Simulation summary

Crystal & Symmetry & Case & Theory & Remark & Result \\
\hline
Sc$_2$ZrTiCo$_4$ & P4/mmm, #123 & - & DFT (r2SCAN) & doubtful & DOS near E$_F$ (about ±0.2 eV) 0.387 states/eV per atom; spin polarisation near the Fermi level 58.54 %; largest local spin magnetic moment μ$_{spin}$ 1.272 μ_B \\
Ir$_5$GaAl$_4$ & P4/mmm, #123 & applied [110]–[001] shear of +1.5% & hybrid DFT (HSE06) & - & DOS near E$_F$ (about ±0.2 eV) 0.170 states/eV per atom; E(ε) − E(0) 1.256 meV/atom; shear stress component 2.001 GPa \\